{"compound": "Te₃Se", "space_group": "C2, no. 5", "method": "HSE06 hybrid DFT", "computed band gap [eV]": 0.81}
{"compound": "Cs₄CoTiO₆", "space_group": "Amm2, no. 38", "method": "r2SCAN+U", "shear modulus μ [GPa]": 13, "Young's modulus [GPa]": 36}
{"compound": "RbFe₃Te₃(1 0 0) surface", "space_group": "P2₁/m, no. 11", "method": "r2SCAN meta-GGA", "surface energy per unit area [J/m^2]": 0.19}
{"compound": "rock-salt hafnium mononitride", "method": "a learned potential, harmonic, on a structure that the potential relaxed and DFT didn't", "minimum optical mode frequency at Γ from a machine-learning force field (MLFF, imaginary modes negative) [cm-1]": 526, "ω_max(Γ) (MLIP, no LO-TO splitting) [cm-1]": 526, "lowest cell-doubling zone-boundary phonon frequency (MLIP, imaginary modes shown as negative) [cm-1]": 126, "wavenumber of the largest imaginary mode from a machine-learned force field (written as negative, 0 if absent) [cm-1]": 0, "highest phonon wavenumber calculated with a machine-learning force field [cm-1]": 554, "⟨ωph⟩ (ML potential) [cm-1]": 327}
{"compound": "La2Ga3AlN6", "space_group": "P1", "method": "HSE06 hybrid DFT", "computed Eg (direct) [eV]": 2.99}
{"compound": "KY₂CCl₂", "space_group": "P6₃/mmc, no. 194", "method": "r2SCAN meta-GGA", "transport spin polarization (negative if minority spins dominate) [%]": 0.00, "ħω_p (minimum over directions) [eV]": 0.80, "largest principal value of the plasma frequency tensor [eV]": 3.45, "ρ × λ [10⁻¹⁶ Ω m²]": 30.6, "ρ0λ along the optimal transport axis [10⁻¹⁶ Ω m²]": 21.2, "ρλ figure of merit along the least favorable axis [10⁻¹⁶ Ω m²]": 286.0}
{"compound": "Sc20Zr7N26", "space_group": "R3m", "method": "DFT (PBEsol)", "formation enthalpy [eV atom⁻¹]": -2.05}
{"compound": "NaNpSbO₆", "space_group": "P312, no. 149", "method": "r2SCAN meta-GGA", "atomic volume [Å3/atom]": 14.3}
{"compound": "Cu₂Mg₂Hg₃CdGa₂Te₁₀", "space_group": "C2, no. 5", "method": "r2SCAN+rVV10", "atomic volume [Å3/atom]": 31.1}
{"compound": "NbVN", "space_group": "P4/nmm", "method": "DFT (PBEsol)", "atomic volume [Å3/atom]": 11.4}
{"compound": "ZrNH", "space_group": "F4̄3m, no. 216", "method": "QSGW with the vertex", "QP energy gap at the vertex-corrected QSGW level [eV]": 2.80, "Eg^dir (QSGW + vertex) [eV]": 3.02}
{"compound": "BaNi₂", "space_group": "P2₁/m, no. 11", "method": "r2SCAN+rVV10", "net magnetic moment μ [μ_B/atom]": 0.38}
{"compound": "SrCa₃Sb₄S₈F₄", "space_group": "P1, no. 1", "method": "r2SCAN meta-GGA", "shear modulus μ [GPa]": 10, "Young's modulus [GPa]": 28}
{"compound": "monazite neodymium vanadate", "system": "temperature: 300", "method": "Boltzmann equation in the hybrid HSE06", "average lattice thermal conductivity at 300 K from the Boltzmann transport equation (HSE06) [W m⁻¹ K⁻¹]": 2.09, "min. principal κL (300 K, BTE, HSE06) [W m⁻¹ K⁻¹]": 1.87, "κL anisotropy (max/min) at 300 K from the HSE06 phonon BTE": 1.20, "phonon ⟨Γ/ω⟩ at 300 K (HSE06, BTE) [%]": 3.31, "fractional contribution of the wave-like channel to κph at T = 300 K (BTE, HSE06 force constants) [%]": 21.31}
{"compound": "ScRuNOF₆", "space_group": "Imm2, no. 44", "method": "BSE on r2SCAN", "linear dichroism in O K-edge XAS [Mb]": 8.50, "redshift of the first oxygen K-edge peak from the conduction band onset by the Bethe-Salpeter equation [eV]": 5.2}
{"compound": "anti-ThCr2Si2-type La₂BiO₂(1 0 1) surface", "method": "r2SCAN meta-GGA", "E_vac − EF [eV]": 3.57}